According to r²SCAN, LuY₃Ca₂O₈ [No. 8] has an energy of mixing from CaLu2O4 and CaY2O4 in the Cmcm structure of 1.037 meV/atom.